1. O vacancy near the (1-100)-oriented 4H-SiC/SiO2 interface, site in the amorphous SiO2 film, 1.2 Å off interface 2, CN = 2 (Si): hybrid DFT (HSE06) (remark: one site in one model; the defect moves or rebonds away from this site; this method missed its lab check) isotropic C-13 hyperfine coupling of the atom with the most spin (charge state -1) 96.2 MHz